Calculated properties

CaNi5Sb3 (space group Cmcm) was studied in r²SCAN, where its density of states at the Fermi level equals 0.51 per eV per atom.
Within HSE, ammonium pentazolate (NH4N5) (space group Pcca) is found to have a calculated smallest direct gap of 7.25 eV and a calculated energy gap including spin-orbit interaction of 7.18 eV.
Ca2ScPuO6 (space group P2_1/c) was studied in r2SCAN+U, where its absolute value of the nuclear quadrupole coupling constant of scandium equals 5.69 MHz and its highest-frequency Sc NQR line equals 1.19 MHz.
Hf2TlC (space group P6_3/mmc) was studied in r²SCAN, where its optical absorption per unit volume of a small spherical particle in water between 400 and 700 nm equals 16 μm²/μm³ and its optical absorption per unit volume of a small spherical particle in water between 700 and 1350 nm equals 5.0 μm²/μm³.
Within HSE, La2BiH3 (space group C2/m) is found to have a calculated band gap E_g of 0.88 eV.
zirconium phosphate sulfate (Zr2(PO4)2(SO4)) (space group Cc) was studied in HSE, where its calculated band gap E_g equals 6.17 eV.
Within r²SCAN, Cs2NaCmF6 (space group Fm-3m) is found to have a cell volume per atom of 19.2 Å³ per atom.
Cu2ZrSn2S5 (space group C2/m) was studied in r²SCAN, where its zz component of the Cu electric-field-gradient tensor in its principal axis system equals 1.15 ×10²¹ V/m², its EFG asymmetry (Cu) equals 0.80, its absolute value of the nuclear quadrupole coupling constant of copper equals 6.11 MHz, its highest-frequency Cu NQR line equals 3.36 MHz, its zz component of the Zr electric-field-gradient tensor in its principal axis system equals 5.82 ×10²¹ V/m² and its EFG asymmetry (Zr) equals 0.29.
Sr2Mg3Si4 (space group C2/m) was studied in r²SCAN, where its real part of the dielectric function at 633 nm equals 11 and its ε_2 at 633 nm equals 14.
MnFe2Rh3 (space group P4/mmm) was studied in r²SCAN, where its optical reflectivity R at 450 nm equals 57 %, its optical reflectivity R at 550 nm equals 60 %, its optical reflectivity R at 633 nm equals 59 % and its optical reflectivity R at 650 nm equals 59 %.
RbBa2PaS5 (space group Immm) was studied in r2SCAN+rVV10 shifted to the HSE06 gap, where its calculated absorption threshold measured from the band-gap energy equals 0.22 eV, its absorption threshold for vertical transitions at α = 10 μm⁻¹ equals 3.13 eV, its 589 nm absorption coefficient due to k-conserving transitions equals 0.00 per μm and its limiting efficiency of a 0.5-micrometre-thick solar cell based on the direct absorption spectrum equals 7.4 %.
Ca6N3I2Br (space group P-3m1) was studied in r²SCAN, where its DOS effective mass m_d* of the conduction band equals 1.5 m_e, its conduction band effective density of states N_c at 300 K equals 4.4e+19 per cm³, its spacing of the two lowest CBs equals 0.06 eV, its effective mass of a hole (m*_h) equals 4.9 m_e, its hole DOS effective mass equals 5.9 m_e and its VB effective density of states at 300 K equals 3.6e+20 per cm³.